Computed values

| crystal | space group | method | Drude plasma energy ħΩ_p [eV] | Fermi velocity v_F (rms) [×10⁵ m/s] | product of resistivity and mean free path [×10⁻¹⁶ Ω m²] | plasma frequency along the direction where it is lowest [eV] | maximum Drude plasma frequency [eV] | product of bulk resistivity and mean free path (ρ_0λ) along the optimal axis [×10⁻¹⁶ Ω m²] |
|---|---|---|---|---|---|---|---|---|
| Co5Ir | P-62m | r2SCAN meta-GGA | 5.23 | 4.00 | 8.48 | 5.00 | 5.33 | 7.26 |
| CaMn3O12V4 | C2/m | r2SCAN+U | 0.41 | 1.48 | 476 | 0.15 | 0.54 | 280 |
| Na9Sn4 | P63/mmc | r2SCAN meta-GGA | 2.76 | 5.21 | 34.9 | 1.41 | 3.23 | 25.8 |
| GdCuAl | P-62m | r2SCAN meta-GGA | 3.14 | 3.67 | 21.0 | 2.89 | 3.57 | 15.6 |
| Ba2In3Bi4 | Cmce | r2SCAN+rVV10 | 2.94 | 4.96 | 31.5 | 1.67 | 3.88 | 21.0 |
| CTi2Tl MAX phase | - | r2SCAN meta-GGA | 3.56 | 5.17 | 20.9 | 1.69 | 4.19 | 15.2 |
| Ca2PdPtZn | Imm2 | r2SCAN meta-GGA | 5.03 | 6.99 | 14.4 | 4.42 | 5.79 | 11.2 |
| Ir6La12Rh | R-3 | r2SCAN meta-GGA | 1.86 | 2.50 | 37.9 | 1.82 | 1.94 | 34.5 |
| Ag5Ni2Y4 | P2/m | r2SCAN meta-GGA | 3.52 | 3.80 | 16.7 | 2.81 | 4.06 | 13.2 |
| BiZr8 | I4/mmm | r2SCAN meta-GGA | 2.87 | 2.54 | 17.0 | 2.63 | 2.98 | 16.1 |
| GePd8Sb2 | Immm | r2SCAN meta-GGA | 3.64 | 5.11 | 20.5 | 3.33 | 4.14 | 16.1 |
| Ir4Rh5Zn | P4/mmm | r2SCAN meta-GGA | 6.83 | 4.89 | 5.64 | 4.90 | 7.62 | 4.61 |
| Cu4FePt7 | C2/m | r2SCAN meta-GGA | 3.91 | 3.99 | 14.9 | 3.21 | 4.53 | 11.7 |
| CoGeNi2 | I4/mmm | r2SCAN meta-GGA | 3.52 | 2.70 | 14.2 | 3.38 | 3.59 | 13.5 |
| Fr2I6V | R-3m | r2SCAN+U+rVV10 | 1.38 | 1.51 | 44.0 | 1.32 | 1.48 | 38.5 |
| IrLaSb | Pnma | r2SCAN meta-GGA | 3.01 | 3.84 | 21.9 | 2.18 | 4.02 | 11.9 |
| Bi2In5Sn | Pbam | r2SCAN+rVV10 | 6.12 | 9.38 | 13.1 | 5.64 | 6.72 | 11.3 |
| Sc2InSb | I-4m2 | r2SCAN meta-GGA | 3.26 | 4.53 | 22.1 | 2.66 | 3.52 | 19.0 |
| AlGa2Zr6 | P-62m | r2SCAN meta-GGA | 1.81 | 1.94 | 32.0 | 1.39 | 2.44 | 19.7 |
| YRh4O8 | R-3m | r2SCAN meta-GGA | 0.48 | 1.50 | 351 | 0.09 | 0.59 | 241 |
| B4CoZr | Pbam | r2SCAN meta-GGA | 2.87 | 2.98 | 19.2 | 2.27 | 3.33 | 14.6 |
| CaIrZnSn | Cmc21 | r2SCAN meta-GGA | 4.26 | 5.79 | 17.3 | 2.54 | 5.08 | 13.5 |
| Hf4Ni15Sn | P4/mmm | r2SCAN meta-GGA | 2.15 | 5.04 | 58.9 | 1.59 | 2.39 | 45.9 |
| Ag2In5La4 | P2/m | r2SCAN meta-GGA | 3.16 | 3.68 | 19.9 | 2.32 | 3.99 | 13.6 |